Simulation summary

| Crystal | Space group | Functional | Lattice constant a [Å] | c [Å] | Crystallographic density D$_x$ [g/cm³] | Average distance from each atom to its closest neighbor [Å] | Minimum interatomic distance [Å] |
|---|---|---|---|---|---|---|---|
| TiNbRu2 | P4/mmm | r2SCAN | 3.075 | 12.75 | 9.445 | 2.683 | 2.647 |